Calculated properties

N dangling bond bonded to two Si, close to the interface of Si2N2O on (001) Si, 0.9 Å into the amorphous Si2N2O from interface 1, total charge 0, reaction: N• + H2 → N-H + H
functional: r2SCAN+rVV10
remark: one path at one site in one model; the released atom ends up bonded, not free; an end point may not be fully relaxed; more than one step, with one saddle converged; the path dips below its start; not checked against measurements
forward barrier: 1.06 eV

the reaction CH3N(C)CHCN(CH)CH3* → CH3N(C)CHCN(C)CH3* + H* on Co(0001)
functional: RPBE//rev-vdW-DF2
remark: not checked against measurements
reaction energy (each species adsorbed separately): -0.29 eV

exit-channel complex of the gas-phase WF6 + Al(CH3)3 → W(CH3)F5 + Al(CH3)2F ligand exchange, in the singlet electronic state
functional: ωB97M-V//ωB97X-D3(BJ)
remark: not checked against measurements
enthalpy at 298 K relative to the separated reactants: -144.4 kJ/mol

electron-impact ion-pair formation from gas-phase FeOCl giving FeCl⁺ and O⁻
functional: r2SCAN-D4//ωB97X-D3(BJ)
remark: not checked against measurements; a ground state's spin is unsure
thermochemical threshold energy at 0 K: 11.57 eV

HBr on the bare iridium (111) surface, adsorbed as the whole molecule, 0.98 per square nanometre
functional: rev-vdW-DF2
remark: the same calculation in r2SCAN+rVV10 missed its lab check; at best metastable, as a reacted form is lower in r2SCAN+rVV10
adsorption energy (negative if bound): -0.37 eV

gas-phase dissociative electron attachment e⁻ + Se(OEt)2 → Se(OEt) + OEt⁻
functional: PBE0-D3(BJ)//ωB97X-D3(BJ)
remark: not checked against measurements
thermochemical threshold energy at 0 K: 0.79 eV

diamond cubic Si [Fd-3m], Cl on Si's site, in its lowest form at each charge
functional: DD-r2SCAN
remark: the spin is unsure
lowest principal value of the elastic dipole (positive if it expands the crystal) (charge +1, Fermi level at the valence band top): 2.7 eV
middle principal value of the elastic dipole (positive if it expands the crystal) (charge +1, Fermi level at the valence band top): 7.5 eV
highest principal value of the elastic dipole (positive if it expands the crystal) (charge +1, Fermi level at the valence band top): 10.0 eV

Al0.67Sc0.33N in the flat-layer P6_3/mmc-type hexagonal structure (planarity imposed), with Mg on 8.33% and Hf on 8.33% of cation sites, stress-free, Al24Sc16Hf4Mg4N48 SQS supercell, one configuration
functional: HSE06 on r2SCAN+rVV10 geometries
remark: not checked against measurements
energy relative to the wurtzite phase: 20.8 meV per formula unit

gas-phase reaction H2 → 2 H
functional: ωB97M(2)//PBE0-D3(BJ)
remark: not checked against measurements
reaction enthalpy at 298 K: 431.7 kJ/mol

ruthenium (Ru) [P6_3/mmc], freestanding 1.41-nm-thick (10-10)-oriented thin film, conduction along [1-210] at 300 K, 12 layers of atoms, each face ending in Ru and cut 0.78 Å above the layer beneath
functional: RPBE on rescaled r2SCAN geometries
remark: not checked against measurements; functionals differ widely on its moments
ballistic conductance per width (Fermi level shifted by -0.2 eV): 21.4 G₀/nm
ballistic conductance per width (Fermi level shifted by -0.1 eV): 23.0 G₀/nm
ballistic conductance per width (Fermi level shifted by +0.1 eV): 24.8 G₀/nm
ballistic conductance per width (Fermi level shifted by +0.2 eV): 24.4 G₀/nm

Co/Si-terminated CoSi(100) with adsorbed CH3CH(CH3)NC(CH3)NC(CH3)CH3
functional: rev-vdW-DF2
remark: this method missed its lab check on binding energies
harmonic free energy of adsorption at 10 Pa (200 °C): -1.04 eV
harmonic free energy of adsorption at 10 Pa (300 °C): -0.69 eV
harmonic free energy of adsorption at 10 Pa (400 °C): -0.35 eV

PH3 precursor or reactant on a dried a-SiO2 film surface with strained, exposed Si and 1.4 free OH/nm², adsorbed as the whole molecule, 0.69 per square nanometre
functional: r2SCAN+rVV10
remark: one small patch, and a learned potential made the glass; the surface is metastable, as it has a lower form
shortest bond from adsorbate P to surface Si: 2.36 Å
largest change in P-H bond length on adsorption: -0.016 Å